Calculated properties

HSE06//r²SCAN+rVV10 run on GaN(0001), with OH on three in four of the top Ga atoms and H2O on the rest (remark: the slab has an unscreened polarization field; the surface is metastable, as it has a lower form; a thin slab's edges, which may be those of its other face) finished: valence band maximum relative to the vacuum level = -7.14 eV, conduction band minimum relative to the vacuum level = -3.72 eV